First-principles data

Task: estimate the DFT-PBEsol result for LiPd (P$\bar{6}$m2, hexagonal) (remark: not checked against measurements).
Answer: Fermi surface area (both spin channels included) 29.7 Å⁻², Fermi velocity averaged over the Fermi surface 8.46 ×10⁵ m/s and density of states at the Fermi level 0.356 states/(eV atom)

Task: estimate the TASK result for CaNi$_{2}$P$_{2}$ (I4/mmm, tetragonal) (remark: not checked against measurements).
Answer: Fermi surface area (both spin channels included) 24.9 Å⁻², Fermi velocity averaged over the Fermi surface 5.65 ×10⁵ m/s and density of states at the Fermi level 0.396 states/(eV atom)